{"compound": "wurtzite-type Al0.75Sc0.25N with calcium substituted on 4.17% and zirconium on 4.17% of the cation sites", "system": "zero pressure, single Al32Sc12Zr2Ca2N48 SQS realization, uniform (no nucleation or domain walls) switching through the layered hexagonal structure", "method": "LDA", "remark": "the same calculation in r2SCAN+rVV10 missed its lab check; real films switch at far lower fields", "E_c,int from the path's maximum slope, forward direction [MV/cm]": 10.3, "homogeneous-switching coercive field from the path's steepest slope, backward [MV/cm]": 8.5}
{"compound": "polar orthorhombic (Pca21) Hf0.5Zr0.5O2 with Ti on 6.25% of the cation sites", "system": "(001) film at -3% biaxial strain, one quasi-random Hf15Zr15Ti2O64 cell, uniform polarization reversal with oxygen crossing the cation planes, through Pbcm", "method": "PBEsol", "remark": "the same calculation in r2SCAN+rVV10 missed its lab check; real films switch at far lower fields", "E_c,int from the path's maximum slope, forward direction [MV/cm]": 16.0, "homogeneous-switching coercive field from the path's steepest slope, backward [MV/cm]": 15.8}